hexagonal ScCd2 (P6/mmm, no. 191); PET-OMAD-S (machine-learned potential); bulk modulus B0 69 GPa
hexagonal NiSn (P6_3/mmc, no. 194), +1.5% axial strain in the [0001] direction; DFT (r2SCAN); frequency of the lowest Γ-point optical mode (negative values denote imaginary frequencies) 134.3 1/cm